First-principles data

monoclinic Cs₃RbAu₂HCl in Pm by MS2 (remark: doubtful: it includes the strain energy of another functional's geometry) -> energy of mixing from Cs4Au2HCl and Rb4Au2HCl in the P2/m structure 4.680 meV/atom